Within GGA-PBEsol, Co4Fe2Si3Ge [Pmm2] (under uniaxial strain of -2% in the [001] direction) is found to have a density of states N(E) averaged over approximately E_F ± 0.2 eV of 0.765 states/eV per atom, a spin polarization near E_F of -29.25 %, a highest spin moment of any atom of 1.955 μB, a strain energy of 4.753 meV/atom and a uniaxial stress (+ tensile, − compressive) of -6.166 GPa.